Simulation summary

| Compound | Functional | Remark | log10 k_des (s⁻¹) at 200 °C | log10 k_des (s⁻¹) at 300 °C | log10 k_des (s⁻¹) at 400 °C |
|---|---|---|---|---|---|
| cyclo[CH2CH2CH2CHCH] adsorbed on Mo(321) | detailed balance with unit sticking on optB88-vdW//rev-vdW-DF2 | the same calculation in rev-vdW-DF2 missed its lab check on binding energies | -2.2 | 1.2 | 3.6 |